DFT results

Experimentally, Ti2CS (P63/mmc) has a density of 4.62 g/cm³ (theoretical density from lattice parameters). r2SCAN gives Ti2CS [P63/mmc] a volumetric mass density of 4.66 g/cm^3, a cohesive energy (E_coh) of 6.41 eV per atom and a D(EF) of 0.24 per eV per atom.
r2SCAN gives B2 PtSc a volumetric mass density of 11.24 g/cm^3, an energy above the lowest-energy combination of other phases of 13 meV atom⁻¹ and a D(EF) of 0.55 per eV per atom.
PBE gives Sc2NiRh [Fm-3m] a volumetric mass density of 6.34 g/cm^3, an energy above the lowest-energy combination of other phases of 17 meV atom⁻¹, a cohesive energy (E_coh) of 5.42 eV per atom and a D(EF) of 0.64 per eV per atom.
Measurements on CaGa2As2 (trigonal) find a density of 4.793 g/cm³ (200 K, calculated from X-ray cell). r2SCAN predicts that CaGa2As2 [R-3m] has a volumetric mass density of 4.77 g/cm^3, an energy above the lowest-energy combination of other phases of -21 meV atom⁻¹ and a cohesive energy (E_coh) of 3.48 eV per atom.